{"compound": "polar orthorhombic (space group No. 29) Hf0.5Zr0.5O2 with Si on 6.25% of cation sites and uncompensated V_O on 3.12% of the O sublattice", "system": "fully relaxed (zero stress), one Hf15Zr15Si2O62 SQS realization, single ferroelectric domain, Voigt axes 1 ∥ long lattice vector and 3 ∥ P counted from fluorite", "method": "r²SCAN+rVV10", "remark": "the polar phase is strongly distorted", "clamped-ion elastic constant C33 [GPa]": 453}
{"compound": "polar orthorhombic (Pca21) ZrO2 with Sc on 6.25% of the cation sites and compensating vacancies on 1.56% of the O sites", "system": "(001) film at -3% biaxial strain, one quasi-random Zr30Sc2O63 cell, single domain, axis 1 the long one and 3 along the polarization as counted from fluorite", "method": "r²SCAN+rVV10", "clamped-ion elastic constant C33 [GPa]": 445}